{"formula": "NaCdAlP2 (sodium cadmium aluminum phosphide)", "sg": "P2/m, No. 10", "xc": "r2SCAN meta-GGA", "elastic shear modulus [GPa]": 29, "tensile modulus [GPa]": 72}
{"formula": "Ba3Ge2Si2Se", "sg": "Pnma", "case": "neutral Se vacancy, Se-rich", "xc": "r2SCAN meta-GGA", "E_form [eV]": 4.7}
{"formula": "Hg3ZnSe4 (mercury zinc selenide)", "sg": "I-42m, No. 121", "xc": "r²SCAN+rVV10", "calculated energy gap [eV]": 0.0}
{"formula": "Sc3V2Si3 (scandium vanadium silicide)", "sg": "P63/mcm, No. 193", "xc": "r2SCAN meta-GGA", "largest atomic magnetic moment [μ_B]": 1.44, "μ0M [T]": 0.00, "absolute value of the spin polarization at EF [%]": 0.00, "min(E_non-FM) − EFM [meV per magnetic atom]": -79}